Computed values

Nb₂MoO₈ (P1) | r2SCANh | theoretical smallest direct gap: 3.71 eV | theoretical SOC-corrected band gap: 3.19 eV | density ρ: 4.43 g cm⁻³ | decomposition energy (negative if stable): 13 meV/atom
YCu₂ScTe₄ (P3m1) | DFT-HSE06 | theoretical smallest direct gap: 1.48 eV
CdSnAsP (I2₁2₁2₁) | DFT-HSE06 | theoretical smallest direct gap: 0.69 eV
beta-KSiH₃ | DFT-HSE06 | theoretical smallest direct gap: 3.14 eV
Ag2MgGeO4 (Pc), no spin | DFT-r2SCAN | theoretical smallest direct gap: 1.14 eV
In₂SiO₅ (Pnnm) | PBE0 | theoretical smallest direct gap: 4.76 eV | density ρ: 4.90 g cm⁻³ | decomposition energy (negative if stable): 53 meV/atom
MgZrN₂ (P3m1) | DFT-HSE06 | theoretical smallest direct gap: 4.18 eV | theoretical SOC-corrected band gap: 3.32 eV | density ρ: 4.73 g cm⁻³ | decomposition energy (negative if stable): 97 meV/atom
EuGd₂Te₄ (Pnma) | DFT-HSE06 | theoretical smallest direct gap: 1.37 eV